## decomposition of surface-bound Mo(CH$_2$CHCHCH$_2$) to surface-bound Mo(CH$_2$CHCHCH) and hydrogen adatom on Mo(110)
RPBE//rev-vdW-DF2 results
remark: this method puts whole depositions too far uphill
reaction energy at infinite separation of the adsorbed species: -0.24 eV

## CH$_3$N(C)CH$_2$* + O* → CH$_3$N(C)CH* + OH* on Ru(0001)
r2SCAN+rVV10//rev-vdW-DF2 results
remark: not checked against measurements
reaction energy at infinite separation of the adsorbed species: 0.69 eV